compound	system	method	remark	result
3C-SiC (F-43m) with Sb on 3.12% of the C sites (1.5×10²¹ cm⁻³)	periodic array of neutral dopants, at the undoped r2SCAN lattice, no spin-orbit coupling	TASK on r2SCAN geometries	not checked against measurements	Fermi level above the conduction band edge (undoped host with as many electrons in jellium) 0.691 eV
3C-SiC:Te (F-43m, 1.56% of Si sites, [Te] = 7.6×10²⁰ cm⁻³)	periodically doped with neutral impurities, r2SCAN cell parameters from before doping, excluding SOC	LAK on r2SCAN geometries	not checked against measurements	Fermi level above the conduction band edge (undoped host with as many electrons in jellium) 0.631 eV
heavily tellurium-doped silicon (Fd-3m, 3.12% of sites substituted, 1.5×10²¹ cm⁻³)	periodically doped with neutral impurities, r2SCAN cell parameters from before doping, excluding SOC	r²SCAN	not checked against measurements	Fermi level above the conduction band edge 0.526 eV
Si3Ge:Sb (P-4m2, [Sb] = 3.8×10²⁰ cm⁻³, 3.12% of Ge sites)	non-SOC calculation, ordered alloy host at its undoped r2SCAN lattice constants, periodic neutral impurity array	TASK on r2SCAN geometries	not checked against measurements; the sampled k-points may miss some valleys	Fermi level above the conduction band edge (undoped host with as many electrons in jellium) 0.350 eV
InGaZnO4 (R3m) with Ta on 25% of the Zn sites (3.1×10²¹ cm⁻³)	crystal with Ga and Zn in separate layers, periodic array of neutral dopants, at the undoped r2SCAN lattice, site symmetry m, no spin-orbit coupling	HSE06 on r2SCAN geometries	not checked against measurements; another form is close in energy, and other methods may prefer it	Fermi level above the conduction band edge (undoped host with as many electrons in jellium) 2.959 eV
In2O3 (Ia-3) with Si on 3.12% of the In sites (9.5×10²⁰ cm⁻³)	periodic array of neutral dopants, site beside 6 O, at the undoped r2SCAN lattice, site symmetry -3, no spin-orbit coupling	r²SCAN	not checked against measurements; another form is close in energy, and other methods may prefer it	Fermi level above the conduction band edge (undoped host with as many electrons in rigid bands) 1.207 eV; density of states at the Fermi level (undoped host with as many electrons in rigid bands) 1.6e+21 per eV per cm³
C2/m β-Ga2O3 with 2.5% Hf substitution on the Ga sublattice (9.5×10²⁰ dopants/cm³)	ordered array of neutral impurities, 6 nearest-neighbor O, pure host's r2SCAN lattice, spin-orbit coupling neglected	LAK on r2SCAN geometries	not checked against measurements	Fermi level above the conduction band edge (undoped host with as many electrons in jellium) 1.026 eV
GaAs (space group F-43m) doped with 6.9×10²⁰ cm⁻³ Te occupying 3.12% of the As sublattice	periodically doped with neutral impurities, r2SCAN cell parameters from before doping, excluding SOC	HSE06 on r2SCAN geometries	not checked against measurements; the sampled k-points may miss some valleys	Fermi level above the conduction band edge (undoped host with as many electrons in jellium) 0.732 eV
La-substituted ZnO (P63mc, Zn-site dopant fraction 6.25%, dopant concentration 2.6×10²¹ cm⁻³)	periodically doped with neutral impurities, r2SCAN cell parameters from before doping, excluding SOC	r²SCAN	not checked against measurements	Fermi level above the conduction band edge (undoped host with as many electrons in rigid bands) 1.769 eV; density of states at the Fermi level (undoped host with as many electrons in rigid bands) 3.3e+21 per eV per cm³
Si3Ge:Bi (P-4m2, [Bi] = 7.5×10²⁰ cm⁻³, 2.08% of Si sites)	ordered alloy, periodic array of neutral dopants, site beside 2 Si and 2 Ge, at the undoped r2SCAN lattice, site symmetry mm2, no spin-orbit coupling	TASK on r2SCAN geometries	not checked against measurements; another form is close in energy, and other methods may prefer it; the sampled k-points may miss some valleys	Fermi level above the conduction band edge (undoped host with as many electrons in jellium) 0.466 eV
beta-Ga2O3 (C2/m) containing 3.2×10²¹ germanium atoms per cubic centimeter in place of 8.33% of its gallium atoms	uncharged dopants in a regular array, each next to 4 oxygen atoms, r2SCAN lattice as before doping, mirror-only site symmetry, SOC ignored	r²SCAN	not checked against measurements; another form is close in energy, and other methods may prefer it; the Fermi level is uncertain	Fermi level above the conduction band edge 1.845 eV
InGaZnO4 (R3m) with Ti on 11.1% of the Ga sites (1.4×10²¹ cm⁻³)	crystal with Ga and Zn in separate layers, periodic array of neutral dopants, at the undoped r2SCAN lattice, no spin-orbit coupling	r²SCAN	not checked against measurements	Fermi level above the conduction band edge 1.227 eV
InAs (space group F-43m) doped with 6.6×10²⁰ cm⁻³ S occupying 3.7% of the As sublattice	non-SOC calculation, ordered array of charge-neutral dopants, undoped r2SCAN+rVV10 cell parameters	r²SCAN	not checked against measurements; the sampled k-points may miss some valleys	Fermi level above the conduction band edge (undoped host with as many electrons in jellium) 1.343 eV
3C-SiC:Te (F-43m, 1.56% of C sites, [Te] = 7.6×10²⁰ cm⁻³)	periodically doped with neutral impurities, r2SCAN cell parameters from before doping, excluding SOC	HSE06 on r2SCAN geometries	not checked against measurements; the Fermi level is uncertain	Fermi level above the conduction band edge 0.533 eV
germanium (space group Fd-3m) substitutionally doped with bismuth to 8.1×10²⁰ atoms/cm³ (1.85 atomic percent)	neutral dopants in a periodic supercell, undoped r2SCAN lattice parameters, without SOC, CBM taken at L	TASK on r2SCAN geometries	not checked against measurements	Fermi level above the conduction band edge (undoped host with as many electrons in rigid bands) 0.458 eV; density of states at the Fermi level (undoped host with as many electrons in rigid bands) 3.9e+21 per eV per cm³
InGaZnO4 in the R3m structure with 11.1% Zr occupancy of the Ga positions (dopant density 1.4×10²¹ cm⁻³)	crystalline, Ga and Zn in distinct layers, ordered neutral dopants, lattice constants fixed at pristine r2SCAN values, SOC neglected	HSE06 on r2SCAN geometries	not checked against measurements	Fermi level above the conduction band edge (undoped host with as many electrons in jellium) 1.374 eV